First-principles data

EAM (force field) gives PtAu (P4/mmm) a shear modulus (Hill average) of 40.95 GPa, a Young's modulus (Hill average) of 114.9 GPa, an energy of mixing from Pt and Au in the Fm-3m structure of 47.12 meV/atom, a Poisson's ratio (Hill average) of 0.403, a longitudinal speed of sound in a polycrystal of 3.634 km/s and a transverse speed of sound in a polycrystal of 1.465 km/s.

MACE-MPA-0 (machine-learned potential) gives Fe2PtNi9 (P4/mmm) a shear modulus (Hill average) of 97.27 GPa, a Young's modulus (Hill average) of 253.1 GPa, an elastic constant C11 of 293.0 GPa, an elastic constant C12 of 172.2 GPa, an elastic constant C13 of 168.5 GPa and an elastic constant C33 of 303.5 GPa.

PET-OMat-S (machine-learned potential) predicts that Ta2PbSiGe4 (P-42m) has a shear modulus (Hill average) of 9.44 GPa, a Young's modulus (Hill average) of 26.98 GPa and a highest zone-centre vibration of the computed cell of 334.2 cm⁻¹.

DFT (PBEsol) predicts that ordered Sc0.6In0.4N (I4/mmm) has a shear modulus (Hill average) of 129.5 GPa, a Young's modulus (Hill average) of 318.9 GPa, an elastic constant C11 of 388.9 GPa, an elastic constant C12 of 84.02 GPa and an elastic constant C13 of 126.3 GPa.

MACE-MPA-0 (machine-learned potential) gives InGaAl2O6 (Cm) a shear modulus (Hill average) of 70.76 GPa, a Young's modulus (Hill average) of 183.4 GPa, a highest zone-centre vibration of the computed cell of 744.2 cm⁻¹, a Poisson's ratio (Hill average) of 0.296, a longitudinal speed of sound in a polycrystal of 7.008 km/s and a transverse speed of sound in a polycrystal of 3.772 km/s.

MACE-MPA-0 (machine-learned potential) gives CoNiGeSi (P21) a shear modulus (Hill average) of 72.09 GPa, a Young's modulus (Hill average) of 191.3 GPa, a Poisson's ratio (Hill average) of 0.327, a longitudinal speed of sound in a polycrystal of 6.026 km/s, a transverse speed of sound in a polycrystal of 3.056 km/s and an elastic Debye temperature of 448.7 K.

rev-vdW-DF2 predicts that SnGeSeTe (R3m) has a shear modulus (Hill average) of 21.85 GPa, a Young's modulus (Hill average) of 54.31 GPa, an elastic constant C11 of 81.63 GPa, an elastic constant C12 of 20.53 GPa and an elastic constant C13 of 23.23 GPa.

PET-OMat-S (machine-learned potential) predicts that Na3In2CoO6 (C2/m) has a shear modulus (Hill average) of 59.92 GPa, a Young's modulus (Hill average) of 147.2 GPa, a highest zone-centre vibration of the computed cell of 485.7 cm⁻¹, an energy of mixing from NaCoO2 and NaInO2 in the R-3m structure of 42.71 meV/atom, a Poisson's ratio (Hill average) of 0.228 and a longitudinal speed of sound in a polycrystal of 5.676 km/s.

PET-OMat-S (machine-learned potential) predicts that Ti4Ni4GeSi3 (Pm) has a shear modulus (Hill average) of 83.77 GPa, a Young's modulus (Hill average) of 214.6 GPa and a Poisson's ratio (Hill average) of 0.281.

MACE-MPA-0 (machine-learned potential) gives TiGeSi2N4O2 (P1) a shear modulus (Hill average) of 50.76 GPa, a Young's modulus (Hill average) of 125.8 GPa, a highest zone-centre vibration of the computed cell of 904.1 cm⁻¹, an energy of mixing from GeSiN2O and TiSiN2O in the Cm structure of 35.38 meV/atom, a Poisson's ratio (Hill average) of 0.239 and a longitudinal speed of sound in a polycrystal of 6.742 km/s.

DFT (PBEsol) gives Hf2CoCuGe2 (R3m) a shear modulus (Hill average) of 82.21 GPa, a Young's modulus (Hill average) of 208.3 GPa, an elastic constant C11 of 262.3 GPa, an elastic constant C12 of 94.05 GPa and an elastic constant C13 of 93.15 GPa.

PET-OMat-S (machine-learned potential) predicts that Mg3Al2Cd2 (Cm) has a shear modulus (Hill average) of 17.12 GPa, a Young's modulus (Hill average) of 46.07 GPa and a highest zone-centre vibration of the computed cell of 269.0 cm⁻¹.

MACE-MPA-0 (machine-learned potential) predicts that Sr2ZrSnO6 (Fm-3m) has a shear modulus (Hill average) of 85.66 GPa, a Young's modulus (Hill average) of 215.4 GPa, an elastic constant C11 of 292.1 GPa, an elastic constant C12 of 76.02 GPa, an elastic constant C44 of 73.32 GPa and a Poisson's ratio (Hill average) of 0.258.

PET-OMAD-S (machine-learned potential) predicts that Ta6AsP5 (P-62m) has a shear modulus (Hill average) of 111.7 GPa, a Young's modulus (Hill average) of 280.7 GPa, a highest zone-centre vibration of the computed cell of 387.9 cm⁻¹ and an energy of mixing from TaAs and TaP in the P63/mmc structure of 1.524 meV/atom.

MACE-MPA-0+D3(BJ) (machine-learned potential) gives Hf3Zr3N6SO2 (Cm) a shear modulus (Hill average) of 70.81 GPa, a Young's modulus (Hill average) of 188.8 GPa, a highest zone-centre vibration of the computed cell of 689.7 cm⁻¹, an energy of mixing from HfZrN2O and HfZrN2S in the Cm structure of 42.16 meV/atom, a Poisson's ratio (Hill average) of 0.333 and a longitudinal speed of sound in a polycrystal of 5.811 km/s.

bond-order (force field) predicts that ordered Zn0.5Cd0.5Te (P-4m2) has a shear modulus (Hill average) of 20.36 GPa, a Young's modulus (Hill average) of 53.11 GPa, an energy of mixing from CdTe and ZnTe in the F-43m structure of 5.563 meV/atom, a Poisson's ratio (Hill average) of 0.305, a longitudinal speed of sound in a polycrystal of 3.512 km/s and a transverse speed of sound in a polycrystal of 1.862 km/s.